DFT results

heavily bismuth-doped 3C-SiC (F-43m) with 0.926% carbon-site substitution (4.5×10²⁰ cm⁻³), neutral dopants in a periodic supercell, undoped r2SCAN lattice parameters, without SOC by LAK on r2SCAN geometries (remark: not checked against measurements; the valence band edge is ill-defined) → computed mean energy of the Bi p level in the gap (above the valence band edge) 0.22 eV, computed bottom of the Bi p level in the gap (above the valence band edge) 0.18 eV, computed top of the Bi p level in the gap (above the valence band edge) 0.29 eV, electron occupancy of the Bi p-derived defect level in the gap 100 %, share on Bi of the Bi p level in the gap 27 %